We ran PBE+D3 on the (11-20) surface of Zn4S3Se [P3m1] (5.7 Å film) and found that its electron affinity (EA) is 3.31 eV.